HSE06 ΔSCF on r2SCAN+rVV10 geometries gives a surface Ga atom (bonded to 4 O, and to N of the adsorbate; 0.9 Å below the adsorbate-free surface's top heavy atom; one of 2 alike) beside intact adsorbed Sn(NMe2)4 on amorphous InGaZnO4 with 6.9 OH groups/nm² (coverage 0.86 per nm²) (remark: its lab check passed, but had no case like this; one small patch, and a learned potential made the glass; the surface is metastable, as it has a lower form; at best metastable, as a reacted form is lower) a core-level Ga 2p3/2 binding-energy shift (relative to the substrate's own line) of 0.34 eV. r2SCAN ΔSCF on r2SCAN+rVV10 geometries gives a surface Ga atom (bonded to 4 N, and to Mo of the adsorbate; 1.2 Å below the adsorbate-free surface's top heavy atom) beside the adsorbed product of the step MoO2Cl2 → MoO2Cl* + Cl* on clean GaN(10-10) slab (coverage 1.01 per nm²) (remark: its lab check passed, but had no case like this; the product may have lower forms) a core-level Ga 2p3/2 binding-energy shift (relative to the substrate's own line) of 0.54 eV, an initial-state part of the Ga 2p3/2 shift (relative to the substrate's own line) of 0.69 eV and a final-state (screening) part of the Ga 2p3/2 shift (relative to the substrate's own line) of -0.15 eV. HSE06 ΔSCF on r2SCAN+rVV10 geometries predicts that a surface Ga atom (bonded to 3 As, and to N of the adsorbate; 0.1 Å below the adsorbate-free surface's top heavy atom; one of 2 alike) beside the adsorbed product of the step Hf(NMe2)4 → Hf(NMe2)3* + NMe2* on clean GaAs(110) slab (coverage 0.74 per nm²) (remark: its lab check passed, but had no case like this; the product may have lower forms) has a core-level Ga 2p3/2 binding-energy shift (relative to the substrate's own line) of -0.22 eV.